## monoclinic Rh3Cu7(110) (C2/m), thickness t = 10.5 Å
HISS results
electronic density of states near the Fermi level (within about 0.2 eV): 0.349 states/eV per atom

## 3R-molybdenum(IV) sulfide (R3m), Y substitutional on Mo (Y_Mo), 1/12 substitution
HSE06+D3(BJ) results
calculated maximum bandgap in the neighbourhood of the Fermi energy: 0.549 eV
calculated electronic gap between occupied and empty levels: 0.000 eV

## rhombohedral Ge7Si5C2 (R3m), Sn substitutional on Ge (Sn_Ge) (site 7 of 7), 1/21 substitution
GAM results
electronic density of states near the Fermi level (within about 0.4 eV): 0.076 states/eV per atom

## tetragonal dihafnium silicide (I4/mcm), Lu substitutional on Hf (Lu_Hf), 1/16 substitution
r2SCAN+rVV10 results
electronic density of states near the Fermi level (within about 0.4 eV): 0.461 states/eV per atom

## cubic TaRhCuGa(110) (F-43m), thickness t = 10.8 Å
r2SCAN+SOC results
calculated Eg: 0.00 eV

## rhombohedral Pt6Zn8Al(0001) (R-3), thickness t = 10.3 Å
PET-OMAD-S (machine-learned potential) results
specific surface energy: 1.21 J m-2

## orthorhombic Mn2Fe2PdNi5 (Pmmm)
r²SCAN results
remark: doubtful: the cell and its end members may not have kept one structure
mixing enthalpy with respect to Pmmm Fe4PdNi5 and Pmmm Mn4PdNi5: 37.22 meV/atom

## monoclinic In2PSb (P21/m)
HSE06 results
electronic density of states near the Fermi level (within about 0.2 eV): 0.291 states/eV per atom